Calculations on Ag$_{3}$Zn$_{5}$ [Cmmm] with DFT (r2SCAN) yield an elastic constant (C11) of 105 GPa, an elastic constant (C12) of 103 GPa, an elastic constant (C13) of 101 GPa, an elastic constant (C22) of 123 GPa, an elastic constant (C23) of 87.5 GPa and an elastic constant (C33) of 124 GPa.

With r2SCAN+U, we obtain for tetragonal MoO$_{2}$ a reflectance (450 nm) of 9 %, a reflectance (550 nm) of 12 %, a reflectance (633 nm) of 24 % and a reflectance (650 nm) of 28 %.

Calculations on Ca$_{3}$Ni$_{2}$Cu$_{2}$As$_{4}$ [P$\bar{3}$m1] with DFT (r2SCAN) yield a resistivity times mean free path along worst axis of 885 ×10⁻¹⁶ Ω m².

With DFT (r2SCAN), we obtain for LaSF [P$\bar{6}$m2] an electron effective mass of 0.47 m_e.